| Formula | Symmetry | Method | Result |
|---|---|---|---|
| Sr2Se3 | P-1, No. 2 | PBEsol | energy of formation -1.58 eV/atom |
| V8Au | I4/mmm, No. 139 | SCAN+rVV10 | density of states within about 0.2 eV of the Fermi level 0.952 states/eV per atom |
| Ti2ZnBr4 | C2/m, No. 12 | HSE12s | calculated band gap 0.30 eV |
| CaCo2P2 | I4/mmm, No. 139 | PBEsol | net moment 0.21 μB/atom |